Simulation summary

When In9Ni4La11 (Cmmm) is calculated with r2SCAN, the incompressibility is 54 GPa.
When Al6AuLa2Ge4 (R-3m) is calculated with r2SCAN, the incompressibility is 83 GPa.
When TaCrMg2O6 (P21/m) is calculated with r2SCAN+U, the incompressibility is 191 GPa.
When Pt3Ba2O8 (R-3m) is calculated with r2SCAN, the incompressibility is 118 GPa.
When Ni2Ag5F12 (C2/m) is calculated with r2SCAN+U, the incompressibility is 54 GPa.
When GaCu4P10 (R3m) is calculated with r2SCAN, the incompressibility is 87 GPa.
We ran r2SCAN on SnRh6Ba2As (R-3) and found that its incompressibility is 113 GPa.
When Sn2ZnPdBa (P4/nmm) is calculated with r2SCAN, the incompressibility is 62 GPa.